{"formula": "YbCl₂ (ytterbium(II) chloride)", "sg": "Pbca", "xc": "r²SCAN+rVV10", "cohesive energy [eV per atom]": 4.32}
{"formula": "β-lead(II) fluoride", "xc": "AM05", "bulk modulus [GPa]": 71, "observed": "bulk modulus 61 GPa (fluorite, mean cation polyhedral modulus, equals crystal's by symmetry)"}